Relaxed structures from a DFT study of interstitial P in Al4Sb3As (P-43m)

They can include metastable forms and reference structures, such as a clean host or a free molecule. Learned potentials proposed many of the starting structures, and made any amorphous part.

A periodic cell (Al24As6PSb18, charge -3), relaxed in r2SCAN+rVV10:
49
Lattice="-6.0351 -6.0351 6.0351 -6.0351 6.0351 6.0351 -6.0351 0 -12.0703" pbc="T T T"
Al -7.439 1.369 -7.547
Sb -9.032 2.76 -6.054
Sb -9.045 -2.78 -6.041
As -5.992 0.003 -6.038
Al -10.471 -4.698 -4.726
Al -7.455 -1.357 -4.576
Al -4.617 1.509 -4.611
Al -10.647 1.404 -4.541
Sb -12.003 -3.077 -3.079
Sb -3.067 0.009 -3.096
Sb -9.03 0.004 -2.971
Sb -12.135 2.962 -2.96
Al -10.581 -1.482 -1.455
Al -4.614 -1.43 -1.499
Al -7.456 1.48 -1.45
Al -10.628 4.53 -1.396
Al -16.487 -1.339 -1.32
Al -13.679 1.322 -1.302
Sb -9.01 -2.976 0.05
P -15.106 -0.016 0.011
As -11.879 -0.007 0.019
As -6.028 0.014 -0.002
As -0.198 -0.003 -0.027
Sb -9.005 3.014 0.042
Al -13.691 -1.334 1.315
Al -4.607 1.496 1.444
Al -7.444 -1.428 1.496
Al -10.531 1.418 1.469
Al -7.449 4.588 1.468
Sb -3.04 0 2.946
Sb -6.013 -3.052 3.04
Sb -12.146 -2.948 2.952
Sb -12.091 2.985 2.998
Sb -9.003 0.01 3.083
Sb -5.967 3.089 3.082
Sb -15.09 0.008 3.236
Al -7.58 -4.619 4.561
Al -10.658 -1.443 4.558
Al -4.601 -1.357 4.565
Al -7.451 1.499 4.607
Al -13.516 1.447 4.678
Sb -9.096 -3.009 5.983
As -12.064 -0.001 6.039
As -6.055 0.01 6.033
Sb -9.093 3.048 5.985
Al -7.459 -1.503 7.419
Al -10.614 1.443 7.405
Al -7.518 4.548 7.477
Sb -9.035 -0.005 8.838

A periodic cell (Al24As6PSb18, charge -1), relaxed in r2SCAN+rVV10 with forces of up to 0.16 eV/Å left:
49
Lattice="-6.0351 -6.0351 6.0351 -6.0351 6.0351 6.0351 -6.0351 0 -12.0703" pbc="T T T"
Sb -8.965 -0.026 -9.125
Al -10.551 -1.411 -7.48
Al -7.444 1.391 -7.505
Al -10.652 4.603 -7.335
As -6.012 -0.046 -6.088
Sb -8.985 2.937 -6.052
Sb -8.973 -2.978 -6.03
As -12.034 -0.013 -6.012
P -11.235 5.664 -5.222
Al -4.658 1.467 -4.675
Al -7.417 -1.44 -4.562
Al -10.582 1.438 -4.564
Al -13.347 4.607 -4.635
Al -13.507 -1.415 -4.538
Al -10.39 -4.435 -4.367
Sb -3.117 0.042 -3.136
Sb -12.056 -2.975 -2.959
Sb -9.013 -0.01 -3
Sb -12.057 2.938 -2.958
Sb -15.097 -0.026 -2.9
Al -10.566 4.542 -1.457
Al -4.488 -1.472 -1.419
Al -10.593 -1.42 -1.407
Al -13.466 1.395 -1.375
Al -7.45 1.45 -1.445
Sb -9.027 -3.001 0.023
As -5.994 -0.011 -0.049
Sb -9.009 2.997 0.036
As -12.039 -0.027 0.081
Al -7.448 -1.394 1.427
Al -4.573 1.395 1.428
Al -13.531 -1.474 1.475
Al -10.588 1.439 1.487
Al -7.451 4.554 1.53
Sb -12.051 -3.014 3.029
Sb -5.968 -2.923 2.97
Sb -5.948 2.955 3.041
Sb -9.021 -0.004 3.051
Sb -12.013 3.016 3.059
Sb -14.936 0.024 3.167
Al -7.712 -4.294 4.344
Al -10.638 -1.408 4.617
Al -7.451 1.448 4.619
Al -13.407 1.471 4.707
As -6.882 5.703 5.17
Sb -9.099 -2.937 6.092
As -12.046 -0.021 6.137
Sb -9.02 2.958 6.128
Al -10.589 1.397 7.55

A periodic cell (Al24As6PSb18, charge +1), relaxed in r2SCAN+rVV10 with forces of up to 0.18 eV/Å left:
49
Lattice="-6.0351 -6.0351 6.0351 -6.0351 6.0351 6.0351 -6.0351 0 -12.0703" pbc="T T T"
Sb -9.042 -0.021 -9.026
Al -7.516 1.562 -7.558
Al -10.642 -1.356 -7.419
As -5.857 0.308 -6.206
Sb -9.279 -3.265 -6.083
Sb -9.092 3.005 -6.023
Al -7.308 -0.96 -4.768
Al -10.651 1.455 -4.558
Al -10.754 -4.791 -4.528
Sb -12.063 -3.016 -3.104
Sb -15.086 -0.063 -3.013
Sb -9.042 -0.023 -3.032
Sb -3.035 -0.011 -3.034
Sb -12.119 2.992 -2.977
Sb -6.054 3.002 -2.964
Al -10.544 -1.598 -1.496
Al -4.633 -1.357 -1.432
Al -13.485 1.335 -1.42
Al -7.517 1.443 -1.412
Al -10.64 4.571 -1.448
As -12.009 -0.176 -0.062
Sb -8.938 -3.012 0.03
As -6.059 0.025 0.045
Sb -9.12 2.986 0.032
P -12.921 2.889 0.86
Al -13.487 -1.521 1.422
Al -10.659 1.334 1.418
Al -10.549 -4.465 1.489
Al -7.414 -1.456 1.519
Al -4.595 1.435 1.496
Al -7.515 4.499 1.495
Sb -15.063 -0.082 2.996
Sb -9.065 -0.067 3.031
Sb -6 -3.048 3.129
Sb -6.067 2.964 3.06
Sb -12.033 2.779 3.24
Al -7.516 -4.635 4.626
Al -10.628 -1.484 4.633
Al -7.553 1.432 4.596
Al -4.62 4.553 4.587
Al -13.581 1.25 4.72
Sb -9.177 2.982 6.02
As -6.128 5.913 6.037
Sb -9.068 -3.061 6.061
As -12.073 -0.102 6.135
As -6.082 0.042 6.064
Al -7.5 -1.455 7.446
Al -10.652 1.399 7.545
Al -7.569 4.492 7.489

A periodic cell (Al24As6PSb18, charge -2, atomic moments summing to 0.5 μB), relaxed in r2SCAN+rVV10 with forces of up to 0.10 eV/Å left:
49
Lattice="-6.0351 -6.0351 6.0351 -6.0351 6.0351 6.0351 -6.0351 0 -12.0703" pbc="T T T"
Al -7.452 1.446 -7.527
Sb -9.048 -2.954 -6.035
As -12.043 0.01 -6.036
As -6.046 0.008 -6.041
Sb -9.042 2.936 -6.046
Al -10.548 -4.777 -4.657
Al -7.466 -1.425 -4.591
Al -10.639 1.462 -4.558
Al -4.636 1.498 -4.62
Sb -11.996 -3.059 -3.081
Sb -3.075 0.005 -3.108
Sb -9.028 0.008 -3.023
Sb -12.142 2.975 -2.962
Al -10.561 -1.474 -1.469
Al -4.613 -1.425 -1.497
Al -7.454 1.467 -1.462
Al -16.573 -1.268 -1.398
Al -13.594 1.256 -1.376
Al -10.654 4.527 -1.374
P -15.099 -0.028 0.003
As -11.85 0.001 0.019
As -6.03 0.011 -0.002
As -0.222 0.001 -0.025
Sb -9.003 3.01 0.029
Sb -9.019 -2.974 0.051
Al -13.601 -1.263 1.389
Al -1.503 -1.478 1.458
Al -7.446 -1.424 1.492
Al -10.507 1.429 1.482
Al -4.61 1.473 1.459
Al -7.452 4.59 1.457
Sb -6.025 -3.06 3.03
Sb -12.134 -2.952 2.962
Sb -3.038 0.004 3.009
Sb -12.08 2.977 3.003
Sb -8.994 0.003 3.095
Sb -5.977 3.083 3.071
Sb -15.093 0.002 3.261
Al -7.598 -4.609 4.548
Al -10.65 -1.445 4.571
Al -4.592 -1.429 4.583
Al -7.433 1.491 4.616
Al -13.505 1.464 4.691
Sb -9.098 -3.02 6.001
As -12.064 -0.005 6.037
Sb -9.083 3.054 5.981
Al -7.439 -1.505 7.397
Al -10.626 1.462 7.386
Sb -9.035 -0.005 8.807

A periodic cell (Al24As6PSb18, atomic moments summing to 0.4 μB), relaxed in r2SCAN+rVV10 with forces of up to 0.18 eV/Å left:
49
Lattice="-6.0351 -6.0351 6.0351 -6.0351 6.0351 6.0351 -6.0351 0 -12.0703" pbc="T T T"
Sb -8.982 -0.024 -9.103
Al -10.56 -1.423 -7.467
Al -7.449 1.398 -7.502
Al -10.59 4.531 -7.372
As -6.026 -0.039 -6.08
Sb -8.985 -2.99 -6.022
As -12.032 -0.007 -6.01
Sb -8.965 2.938 -6.003
P -11.306 5.657 -5.265
Al -4.671 1.485 -4.685
Al -7.422 -1.446 -4.557
Al -10.583 1.423 -4.556
Al -13.496 -1.423 -4.548
Al -13.378 4.523 -4.546
Al -10.407 -4.439 -4.362
Sb -3.132 0.05 -3.16
Sb -12.062 -2.976 -2.955
Sb -9.013 -0.016 -2.998
Sb -15.081 -0.024 -2.916
Sb -12.021 2.92 -2.918
Al -10.59 -1.423 -1.403
Al -4.51 -1.444 -1.433
Al -13.475 1.389 -1.359
Al -7.454 1.454 -1.45
Al -10.559 4.562 -1.429
Sb -9.022 -2.996 0.024
As -5.999 0.006 -0.041
Sb -9.005 2.997 0.037
As -12.029 -0.02 0.083
Al -7.447 -1.393 1.426
Al -4.562 1.403 1.427
Al -13.507 -1.448 1.495
Al -10.579 1.445 1.493
Al -7.455 4.579 1.499
Sb -12.048 -3.008 3.036
Sb -5.957 -2.926 2.963
Sb -5.973 2.972 3.025
Sb -9.012 -0.002 3.053
Sb -12.012 3.018 3.058
Sb -14.948 0.03 3.165
Al -7.727 -4.287 4.302
Al -10.626 -1.413 4.613
Al -7.442 1.445 4.615
Al -13.411 1.48 4.7
As -6.882 5.686 5.158
Sb -9.082 -2.949 6.088
As -12.031 -0.008 6.119
Sb -9.017 2.981 6.092
Al -10.577 1.409 7.543

A periodic cell (Al24As6PSb18, charge +3), relaxed in r2SCAN+rVV10:
49
Lattice="-6.0351 -6.0351 6.0351 -6.0351 6.0351 6.0351 -6.0351 0 -12.0703" pbc="T T T"
Sb -8.956 -0.004 -9.036
Al -10.562 -1.469 -7.475
Al -7.165 1.45 -7.463
Sb -9.027 -3.022 -6.004
As -11.924 0.019 -6.037
As -5.873 -0.043 -6.004
Sb -8.937 3.041 -5.985
As -12.068 -5.853 -5.864
Al -13.206 -1.469 -4.559
Al -7.411 -1.449 -4.616
Al -10.552 1.452 -4.558
Al -4.491 1.457 -4.575
Al -13.421 4.573 -4.604
Al -10.642 -4.397 -4.389
P -12.055 -3 -2.984
Sb -9.028 -0.069 -3.043
Sb -14.986 0.02 -3.02
Sb -2.94 -0.017 -3.001
Sb -12.022 3.019 -2.992
Al -10.677 -1.558 -1.57
Al -4.52 -1.532 -1.515
Al -7.464 1.419 -1.497
Al -13.431 1.448 -1.365
Al -10.504 4.54 -1.431
Al -16.689 -1.235 -1.231
Sb -9.054 -3.037 -0.082
As -6.062 -0.127 -0.13
As -11.951 -0.027 -0.054
Sb -8.94 2.984 0.024
Al -4.651 1.288 1.268
Al -7.479 -1.507 1.391
Al -10.531 1.415 1.428
Al -7.411 4.662 1.377
Al -13.393 -1.339 1.458
Sb -12.026 -3.028 3.007
Sb -5.977 -3.008 2.996
Sb -15.075 0.017 3.006
Sb -8.967 -0.038 3.008
Sb -12.019 2.97 2.954
Sb -3.101 3.02 3.049
Sb -6.038 3.046 3.062
Al -7.405 -4.591 4.577
Al -10.604 -1.414 4.577
Al -7.443 1.37 4.647
Al -13.475 1.454 4.552
Sb -8.961 -2.973 6.027
As -12.006 0.043 6.001
Sb -8.975 3.018 6.044
Al -10.579 1.444 7.453

A periodic cell (Al24As6PSb18, charge +2, atomic moments summing to 0.4 μB), relaxed in r2SCAN+rVV10:
49
Lattice="-6.0351 -6.0351 6.0351 -6.0351 6.0351 6.0351 -6.0351 0 -12.0703" pbc="T T T"
Sb -8.975 0.015 -9.033
Sb -9.058 3.014 -9.006
Al -10.561 -1.448 -7.459
Al -7.118 1.516 -7.527
Sb -8.993 -3.014 -6.029
As -11.977 0.003 -6.028
As -5.877 -0.018 -6.033
Sb -8.967 3.042 -6.009
As -12.039 -5.846 -5.859
Al -7.397 -1.433 -4.633
Al -10.568 1.443 -4.588
Al -4.501 1.467 -4.575
Al -13.438 4.609 -4.604
Al -13.193 -1.53 -4.498
Al -10.572 -4.401 -4.401
Sb -9.002 -0.032 -3.065
P -11.888 -2.991 -2.984
Sb -15.006 -0.002 -3.002
Sb -2.959 0.017 -2.981
Sb -12.029 3.023 -3.021
Al -10.586 -1.554 -1.575
Al -4.529 -1.523 -1.507
Al -7.452 1.426 -1.49
Al -10.519 4.543 -1.452
Al -13.421 1.435 -1.394
Al -16.785 -1.311 -1.3
Sb -9.019 -3.046 -0.057
As -6.05 -0.115 -0.117
As -11.941 -0.048 -0.078
Sb -8.969 2.981 0.005
Al -4.726 1.349 1.346
Al -7.454 -1.504 1.406
Al -13.4 -1.366 1.424
Al -10.542 1.398 1.42
Al -7.475 4.65 1.402
Sb -12.015 2.974 2.947
Sb -12.03 -3.017 3.004
Sb -5.964 -3.009 3.02
Sb -8.99 -0.062 3.008
Sb -15.041 -0.003 3.004
Sb -6.137 3.033 3.05
Al -7.405 -4.58 4.608
Al -10.607 -1.431 4.599
Al -13.455 1.443 4.558
Al -7.492 1.379 4.643
As -12.021 0.02 6.028
Sb -8.981 -2.992 6.053
Sb -8.998 3.026 6.065
Al -10.582 1.433 7.471

A periodic cell (Al24As6PSb18, charge +1), relaxed in r2SCAN+rVV10 with forces of up to 0.18 eV/Å left:
49
Lattice="-6.0351 -6.0351 6.0351 -6.0351 6.0351 6.0351 -6.0351 0 -12.0703" pbc="T T T"
Al -7.538 -1.47 -10.547
Al -7.506 1.474 -7.525
As -12.03 -0.01 -6.063
As -6.053 0.029 -6.091
Sb -9.095 -2.999 -6.024
Sb -9.085 3.024 -6.029
As -12.188 -5.84 -5.737
Al -4.552 1.447 -4.661
Al -7.472 -1.422 -4.647
Al -10.637 1.431 -4.573
Al -10.605 -4.469 -4.432
Sb -2.963 -0.014 -3.108
Sb -9.026 0.004 -3.047
Sb -12.154 2.926 -3.001
Sb -12.08 -2.92 -2.939
Al -4.564 -1.462 -1.589
Al -7.451 1.457 -1.503
Al -10.678 4.562 -1.481
Al -10.6 -1.373 -1.424
Al -13.556 1.413 -1.327
Al -16.735 -1.198 -0.97
Sb -9.033 -3 -0.055
As -6.01 -0.064 -0.128
Sb -9.052 3.026 -0.09
As -12.059 0.004 0.044
Al -4.472 1.325 1.217
Al -7.436 4.633 1.287
Al -7.428 -1.471 1.385
Al -10.568 1.471 1.412
Al -13.515 -1.457 1.453
Sb -6.092 2.76 2.704
Sb -8.95 0.036 2.95
Sb -12.064 3.019 2.916
Sb -5.987 -3.053 2.953
Sb -12.024 -3.033 2.959
Sb -15.113 -0.03 3.009
Sb -3.052 0.013 3.018
Al -7.429 -4.624 4.527
Al -4.599 -1.461 4.543
Al -10.581 -1.406 4.468
Al -13.529 1.484 4.48
Al -7.439 1.453 4.62
As -12.046 0.048 5.848
Sb -9.025 -3.002 5.906
Sb -9.021 3.082 5.954
Al -10.606 1.456 7.346
Al -7.411 -1.521 7.372
Sb -8.937 0.023 8.881
P -11.369 -0.88 8.964

A periodic cell (Al24As6PSb18, charge +1), relaxed in r2SCAN+rVV10 with forces of up to 0.21 eV/Å left:
49
Lattice="-6.0351 -6.0351 6.0351 -6.0351 6.0351 6.0351 -6.0351 0 -12.0703" pbc="T T T"
P -6.826 -0.788 -9.061
Al -7.527 1.443 -7.395
Sb -9.11 -3.042 -5.951
Sb -9.095 3.08 -6.013
As -6.083 0.018 -5.918
Al -10.689 1.463 -4.678
Al -10.714 -4.675 -4.577
Al -7.552 -1.424 -4.533
Al -4.605 1.466 -4.549
Sb -3.023 -0.046 -3.076
Sb -12.147 -3.074 -3.018
Sb -6.103 -3.048 -3.02
Sb -9.183 0.028 -3.017
Sb -6.065 3.003 -2.982
Sb -12.08 2.827 -2.802
Al -10.699 -1.487 -1.456
Al -4.616 -1.466 -1.516
Al -7.559 1.451 -1.473
Al -13.65 1.331 -1.305
Al -10.678 4.597 -1.341
As -6.074 -0.018 -0.101
Sb -9.097 -3.02 -0.01
As -12.112 -0.061 0.047
Sb -9.067 3.004 0.037
Al -4.576 1.381 1.283
Al -7.525 -1.405 1.368
Al -10.672 1.441 1.445
Al -7.447 4.548 1.426
Al -13.551 -1.46 1.521
Sb -6.051 -2.949 2.902
Sb -5.983 2.91 2.941
Sb -9.106 -0.027 2.985
Sb -15.163 -0.041 3.056
Sb -3.205 0.026 3.177
Al -7.522 -4.519 4.387
Al -7.502 1.403 4.508
Al -10.648 -1.457 4.593
Al -13.573 1.428 4.6
Al -4.687 -1.551 4.671
Sb -9.028 -3.039 5.976
As -12.074 0.006 6.027
As -6.098 -0.013 6.011
Sb -9.06 2.995 5.962
Al -7.307 4.686 6.907
Al -7.484 -1.481 7.454
Al -10.63 1.452 7.473
Sb -9.019 0.001 8.97
Al -10.552 -1.495 10.448
As -11.938 0.14 11.685

A periodic cell (Al24As6PSb18, charge +1), relaxed in r2SCAN+rVV10 with forces of up to 0.24 eV/Å left:
49
Lattice="-6.0351 -6.0351 6.0351 -6.0351 6.0351 6.0351 -6.0351 0 -12.0703" pbc="T T T"
Al -7.335 1.302 -7.563
Sb -9.064 2.733 -6.155
Sb -9.022 -2.998 -6.093
As -5.951 -0.138 -6.111
As -12.069 -6.021 -6.015
Al -10.701 -4.439 -4.661
Al -10.699 1.261 -4.651
Al -4.487 1.278 -4.712
Al -7.455 -1.472 -4.612
P -8.235 3.187 -3.814
Sb -12.154 -2.962 -3.05
Sb -11.983 3.004 -3.116
Sb -9.032 -0.053 -3.03
Sb -2.975 -0.069 -3.011
Sb -15.088 0.011 -3.009
Sb -5.891 2.714 -2.992
Al -10.462 4.53 -1.578
Al -10.613 -1.497 -1.483
Al -13.479 1.511 -1.531
Al -7.417 -4.461 -1.373
Al -4.549 -1.477 -1.415
Al -16.61 -1.405 -1.379
Al -7.412 1.265 -1.364
As -11.974 0.112 -0.097
Sb -8.919 3.014 -0.049
Sb -9.057 -2.981 0.05
As -5.996 -0.113 0.101
Al -10.549 1.533 1.409
Al -7.492 -1.472 1.534
Al -13.572 -0.823 1.477
Al -4.575 1.422 1.455
Al -7.404 4.552 1.477
Sb -6.033 -3.066 3.024
Sb -9.07 0.035 3.003
Sb -2.996 -0.032 2.99
Sb -12.02 3.042 3.004
Sb -15.202 0.385 3.114
Sb -5.955 2.998 3.08
Al -4.588 -1.47 4.543
Al -10.684 -1.404 4.523
Al -7.483 -4.61 4.577
Al -7.476 1.429 4.589
Sb -9.142 -3.047 5.95
As -6.115 -0.118 5.984
As -12.08 0.001 6.03
Sb -9.024 2.982 6.046
Al -7.608 -1.474 7.432
Al -10.622 1.434 7.475
Al -7.463 4.567 7.464

A periodic cell (Al24As6PSb18, atomic moments summing to 0.5 μB), relaxed in r2SCAN+rVV10 with forces of up to 0.21 eV/Å left:
49
Lattice="-6.0351 -6.0351 6.0351 -6.0351 6.0351 6.0351 -6.0351 0 -12.0703" pbc="T T T"
Al -7.52 1.416 -7.455
Al -10.594 -1.249 -7.264
As -6.059 -0.039 -6.028
Sb -9.091 3.004 -6.036
Sb -9.08 -2.994 -5.924
As -12.167 0.088 -5.935
As -12.09 5.849 -5.834
Al -4.575 1.427 -4.659
Al -10.671 -4.615 -4.526
Al -7.448 -1.479 -4.517
Al -10.654 1.485 -4.536
Al -13.571 4.443 -4.452
Sb -2.93 0.029 -3.091
Sb -6.058 2.974 -3.143
Sb -12.173 -3.026 -3.024
Sb -9.072 -0.004 -3.026
Sb -12.103 2.949 -2.896
Al -10.764 -1.387 -1.531
Al -4.517 -1.421 -1.532
Al -7.508 1.505 -1.515
Al -13.639 1.428 -1.406
Al -10.641 4.574 -1.426
Sb -9.184 -2.983 -0.16
As -5.947 0.128 -0.162
As -12.143 0.01 0.002
Sb -9.074 2.997 0.005
Al -7.45 -1.31 1.109
Al -13.564 -1.449 1.425
Al -10.615 1.395 1.447
Al -4.591 1.478 1.439
Al -7.441 4.551 1.382
P -6.816 -3.451 1.571
Sb -8.965 -0.089 2.936
Sb -15.103 -0.019 3.039
Sb -3.066 -0.011 3.026
Sb -6.062 2.999 3.02
Sb -12.031 2.967 3.051
Sb -5.628 -3.356 3.732
Al -10.567 -1.592 4.421
Al -13.508 1.409 4.615
Al -7.531 1.442 4.569
Al -4.641 4.565 4.613
Al -7.489 -4.818 4.817
As -12.018 -0.191 5.855
Sb -9.04 -3.044 6.008
Sb -9.082 3.017 6.026
Al -10.796 1.449 7.278
Al -7.579 -1.427 7.508
Sb -9.202 0.041 9.028

A periodic cell (Al24As6PSb18, atomic moments summing to 0.4 μB), relaxed in r2SCAN+rVV10 with forces of up to 0.12 eV/Å left:
49
Lattice="-6.0351 -6.0351 6.0351 -6.0351 6.0351 6.0351 -6.0351 0 -12.0703" pbc="T T T"
Al -7.326 1.196 -7.52
Sb -8.914 2.956 -6.149
Sb -9.198 -3.055 -5.96
As -6.091 -0.2 -5.882
Al -10.656 -4.894 -4.685
Al -4.621 1.365 -4.595
Al -10.585 1.499 -4.621
Al -7.577 -1.574 -4.466
Sb -9.074 0.039 -3.004
Sb -3.019 -0.028 -3.033
Sb -12.075 3.014 -3.019
Sb -5.983 2.964 -3.005
Sb -6.08 -3.006 -2.874
Sb -12.516 -2.161 -2.728
P -11.365 -4.304 -2.586
Al -4.605 -1.403 -1.412
Al -13.575 1.508 -1.411
Al -7.479 1.457 -1.433
Al -10.636 4.559 -1.415
Al -10.634 -1.151 -1.234
Sb -9.164 -3.042 -0.052
As -6.061 0.005 0.025
Sb -9.053 3.005 0.025
As -12.108 0.208 0.177
Al -13.41 -1.532 1.408
Al -7.566 -1.471 1.403
Al -4.578 1.425 1.445
Al -7.476 4.587 1.426
Al -10.626 1.572 1.587
Sb -6.014 3.019 2.948
Sb -6.096 -2.978 2.993
Sb -15.007 -0.182 2.978
Sb -3.003 -0.053 2.974
Sb -9.069 -0.002 3.016
Al -7.478 -4.615 4.537
Al -7.488 1.497 4.503
Al -10.619 -1.457 4.59
Al -4.6 -1.451 4.556
Al -13.586 1.386 4.579
As -5.989 0.116 5.92
As -6.07 5.89 5.899
Sb -9.033 -3.047 6.016
As -12.096 -0.008 6.023
Sb -9.079 3 5.992
Al -7.603 -1.192 7.233
Al -10.714 1.513 7.436
Al -7.491 4.527 7.438
Sb -9.126 0.121 9.002
Al -10.552 -1.511 10.532

A periodic cell (Al48As12PSb36, charge -1), relaxed in r2SCAN+rVV10:
97
Lattice="6.0351 12.0703 6.0351 6.0351 6.0351 -12.0703 -6.0351 12.0703 -6.0351" pbc="T T T"
Al 1.427 16.643 -13.55
Sb 2.941 9.15 -12.066
Sb 3.001 15.086 -12.08
As -0.005 18.106 -12.087
Sb 3.007 21.147 -12.079
Al 4.587 10.652 -10.637
Al 1.433 13.511 -10.634
Al 4.579 16.649 -10.627
Al -1.455 16.655 -10.643
Al 1.44 19.559 -10.643
Al 4.565 22.724 -10.626
Sb 3.005 12.076 -9.056
Sb -0.013 15.079 -9.071
Sb 3.012 18.112 -9.067
Sb 6.017 21.15 -9.071
Sb 6.019 9.105 -9.033
Sb 6.041 15.098 -9.044
Sb 2.987 24.143 -9.044
Sb 5.992 27.109 -9.034
Al 4.582 7.483 -7.505
Al 1.433 10.621 -7.491
Al 7.47 10.662 -7.477
Al -1.463 13.518 -7.489
Al 4.579 13.521 -7.493
Al 1.443 16.645 -7.513
Al 7.52 16.653 -7.469
Al 4.588 19.564 -7.496
Al 1.439 22.684 -7.478
Al 7.419 22.753 -7.485
Al 4.572 25.563 -7.462
Sb 3.005 9.044 -6.051
Sb -2.991 15.142 -6.053
As 0.008 18.098 -6.078
As 6.035 18.104 -6.053
As -0.011 12.072 -6.042
As 5.995 12.062 -6.03
Sb 3.012 15.089 -6.048
Sb 9.046 15.056 -5.984
Sb 3.013 21.114 -6.034
As 5.975 24.135 -5.994
P -5.248 11.711 -5.253
Al 10.739 16.703 -4.664
Al 1.44 7.476 -4.605
Al -1.475 10.609 -4.611
Al 4.561 10.611 -4.594
Al 1.435 13.525 -4.596
Al 7.452 13.49 -4.604
Al 4.596 16.65 -4.6
Al -1.434 16.696 -4.601
Al 1.435 19.524 -4.62
Al 7.486 19.55 -4.61
Al 4.538 22.685 -4.54
Al -4.39 13.661 -4.394
Sb 0.008 3.115 -3.096
Sb 3.033 18.108 -3.051
Sb 9.107 18.105 -3.089
Sb 3.019 6.04 -3.034
Sb -0.006 9.051 -3.037
Sb 6.028 9.054 -3.029
Sb 3.009 12.079 -3.023
Sb 0 15.109 -3.027
Sb 6.038 15.079 -3.025
Sb 0.055 21.091 -3.028
Sb 6.036 21.112 -3.029
Sb 2.954 24.139 -2.966
Sb -2.911 12.064 -2.914
Al 1.438 4.616 -1.451
Al -1.465 7.489 -1.468
Al 4.581 7.487 -1.46
Al 1.451 10.612 -1.459
Al 1.45 16.691 -1.472
Al 7.534 16.65 -1.503
Al 4.614 19.527 -1.465
Al -1.451 19.577 -1.456
Al -1.405 13.546 -1.406
Al 4.579 13.527 -1.447
Al 1.378 22.737 -1.335
As 6.081 18.099 -0.063
As -0.005 6.061 -0.009
Sb 3.03 9.059 0.005
As -0.017 12.051 -0.022
As 6.023 12.068 -0.002
Sb 3.003 15.114 -0.023
Sb 9.042 15.075 -0.004
As -0.006 18.112 -0.008
Sb 3.042 21.073 -0.047
Al 1.448 7.495 1.447
Al 1.362 13.555 1.358
Al 4.589 16.717 1.381
Al 1.446 19.568 1.442
Al 4.605 10.618 1.482
Al 7.465 13.514 1.451
Sb 2.873 12.089 2.87
Sb 3.02 6.051 3.013
Sb 3.005 18.107 3.001
Al 4.305 13.793 4.303
As 5.154 11.747 5.149

A periodic cell (Al48As12PSb36, charge +1), relaxed in r2SCAN+rVV10:
97
Lattice="6.0351 12.0703 6.0351 6.0351 6.0351 -12.0703 -6.0351 12.0703 -6.0351" pbc="T T T"
Al 1.324 19.388 -16.583
Al 4.576 13.501 -13.516
Al 1.45 16.611 -13.515
Al 4.516 19.396 -13.407
As 0.034 12.081 -12.074
Sb 3.018 15.063 -12.058
As 0.014 18.065 -12.069
Sb 3.018 21.096 -12.06
As 6.013 24.148 -12.061
As 6.027 12.079 -12.046
As 6.063 18.038 -12.035
Al 4.58 10.602 -10.625
Al 1.452 13.511 -10.598
Al -1.439 16.624 -10.625
Al 4.604 16.608 -10.614
Al 1.449 19.519 -10.624
Al 4.587 22.674 -10.619
Sb 6.004 9.012 -9.052
Sb 3.013 12.035 -9.051
Sb 3.041 18.08 -9.077
Sb 6.053 21.118 -9.063
Sb 3.027 24.15 -9.075
Sb 6.037 27.127 -9.051
Sb -0.01 15.078 -9.021
Sb 6.04 15.063 -9.034
Al 4.585 7.421 -7.477
Al 1.478 10.509 -7.521
Al 7.501 10.551 -7.52
Al -1.405 13.426 -7.475
Al 4.57 13.499 -7.491
Al 1.46 16.668 -7.491
Al 7.491 16.657 -7.501
Al 4.604 19.534 -7.512
Al 10.622 19.544 -7.476
Al 1.462 22.719 -7.499
Al 7.494 22.684 -7.482
Al 4.593 25.572 -7.479
As 0.187 18.443 -6.226
As 0.03 11.916 -6.075
As 6.063 12.053 -6.102
Sb -3.227 14.849 -6.091
Sb 9.033 15.06 -6.063
As 6.031 18.078 -6.057
Sb 3.102 21.188 -6.096
Sb 3.033 8.986 -6.036
Sb 2.992 15.07 -6.029
As 12.014 18.026 -6.047
Sb 9.05 21.104 -6.035
Sb 3.019 27.143 -6.038
P -0.84 15.019 -5.193
Al -1.259 17.193 -4.782
Al 4.614 10.614 -4.67
Al 1.441 7.446 -4.587
Al -1.432 10.538 -4.608
Al 1.436 13.422 -4.642
Al 7.475 13.491 -4.617
Al 4.591 16.629 -4.605
Al 10.594 16.588 -4.586
Al 7.485 19.508 -4.609
Al 1.557 19.71 -4.593
Al 4.646 22.697 -4.606
Sb 6.081 9.117 -3.095
Sb 3.056 12.024 -3.064
Sb 3.014 18.11 -3.067
Sb 0.039 3.005 -2.987
Sb 3.056 6.038 -3.016
Sb 0.009 9.013 -3.006
Sb -3.004 11.992 -3.033
Sb 6.037 15.065 -3.038
Sb -2.997 18.095 -3.042
Sb 9.051 18.07 -3.03
Sb 0.003 21.145 -3.023
Sb 6.034 21.063 -3.05
Sb 3.039 24.095 -3.044
Sb 0.068 14.85 -2.813
Al 4.58 7.637 -1.554
Al 1.461 10.615 -1.48
Al 4.584 13.498 -1.481
Al 7.484 16.628 -1.46
Al 1.437 16.741 -1.454
Al 4.59 19.517 -1.455
Al -1.433 19.564 -1.459
Al 1.451 4.669 -1.433
Al 1.462 22.681 -1.449
Sb 3.014 9.075 -0.002
As 6.038 12.079 -0.008
Sb 2.996 15.079 -0.047
As 6.038 18.068 -0.007
Sb 3.009 21.08 -0.018
Al 1.45 7.498 1.44
Al 4.596 10.639 1.436
Al 1.452 13.515 1.437
Al 4.595 16.626 1.442
Al 7.504 13.5 1.453
Al 1.454 19.532 1.455
Sb 3.027 12.079 3.005
Sb 3.029 18.077 3.01
